Simulation summary

## Ni18Ge7Si2 (P-6m2)
DFT-r2SCAN results
E_form: -0.3 eV/atom

## LaNb2O6 (#51), (010) facet
DFT-r2SCAN results
surface energy per unit area: 1.1 J m⁻²

## HfTiO4 (#15), hydrogen interstitial
r²SCAN, against HSE06's band edges results
donor level below the CBM: 0.82 eV
deepest defect transition level, from the nearer of the VBM and CBM: 0.82 eV
E_f(H_i⁺) at the VBM referenced to H2(g): -1.97 eV

## MgBe3Te4 (#31)
the study of doping limits (r²SCAN, against HSE06's band edges) results
n-type doping limit below the conduction band minimum: 1.05 eV

## Ca3(PO4)2 (#14)
DFT-r2SCAN results
stabilisation energy of the self-trapped hole relative to the delocalised hole: 1.20 eV
single-particle level of the hole polaron measured from the VBM: 2.87 eV
depth of the small hole polaron state localised on oxygen: 2.87 eV

## AgAlP2S6 (P21)
DFT-HSE06 results
theoretical energy gap: 2.9 eV

## Pt2PbSb (#59), hydrogen interstitial
DFT-r2SCAN results
E_bind (single H interstitial): -0.70 eV
change in cell volume induced by one extra hydrogen atom: 9.6 Å3
ΔM_tot of the cell on adding one H atom: 0.00 μ_B

## CsHf4Si6Te2 (Cmmm)
r²SCAN+rVV10 results
Wulff-averaged surface energy: 0.62 J m⁻²
fraction of the Wulff shape covered by the predominant {hkl} family: 66 %
flatness of the Wulff polyhedron: 3.87
particle elongation (Gibbs–Wulff construction): 1.12
sphericity of the equilibrium crystal shape: 0.68
formation energy at a particle size of 5 nm: -0.602 eV/atom

## Li2MgO2 (#137), (102) facet
DFT-r2SCAN results
surface energy per unit area: 0.8 J m⁻²

## CsRhTe2 (#166)
r²SCAN+rVV10 results
E_form: -0.7 eV/atom

## Rb4Nb4Mo3O14 (P-6)
DFT-r2SCAN results
mass density: 5.67 g/cm^3
energy relative to competing phases: 30 meV atom⁻¹
cohesive energy per atom: 5.80 eV/atom

## Cr22VReO72 (#8)
r²SCAN+rVV10 results
E_form: -1.7 eV/atom